Simulation summary

compound	functional	closest Nb(ads)–Si(surf) contact [Å]	shortest Nb_ads–Nb_surf distance [Å]	closest C(ads)–Si(surf) contact [Å]	longest niobium-carbon bond length in the adsorbate [Å]	longest C-C bond length in the adsorbate [Å]
Nb(cyclo[CCHCHCHCH]) adsorbed on Si-terminated NbSi2(10-12)	rev-vdW-DF2	2.56	3.17	1.89	2.44	1.45